Calculated properties

When cubic Ti2PdAu (Fm-3m) (at the lattice parameters of Sc2PdAu) is calculated with PBEsol+SOC, the density of states within about 0.2 eV of the Fermi level is 1.680 states/eV per atom, the largest spin moment on one atom is 0.641 μB and the largest orbital moment on one atom, in size is 0.012 μB.
We ran DFT (r2SCAN) on trigonal AlB2N3 (P3m1) (at 3 gigapascals) and found that its lattice constant a is 2.742 Å, its lattice constant c is 6.744 Å, its density is 3.426 g/cm³, its mean distance to the nearest neighbour is 1.588 Å, its shortest distance from B to its first shell of neighbours is 1.518 Å and its longest distance from B to its first shell of neighbours is 1.670 Å.
When KIrTe2 (P-3m1) is calculated with DFT (PBEsol), the formation energy is -0.52 eV per atom.
We ran r2SCAN+SOC on ZrTiV10 (C2/m) and found that its volume is 14.4 Å³ per atom.